When AgBC4N4 (P-43m) is calculated with SCAN+rVV10, the volume is 18.5 Å³/atom.